First-principles data

Calculations on BaGa2UCl8 (space group Pmmm) with r2SCAN+rVV10 yield a total magnetic moment per atom of 0.17 μB/atom.